First-principles data

Ge2 Pb1 Si1 in R3m, #160, Sn-for-Pb substitution, substituted fraction x = 1/7 by SCAN (remark: doubtful: it includes the strain energy of another functional's geometry) -> substitutional energy -0.47 eV
phenacite-type germanium(IV) nitride, vanadium-for-Ge substitution, substituted fraction x = 1/12 by optB86b-vdW+U -> M_tot per cell 1 μ_B, maximum site-projected spin moment 0.997 μ_B
In6 S1 Se5 in Cm, #8 by LDA -> calculated band gap Eg 0.31 eV
SnSi2CGe2 in Cm by PET-MAD-S 1.6 (machine-learned potential) -> formation energy from the elements 0.29 eV per atom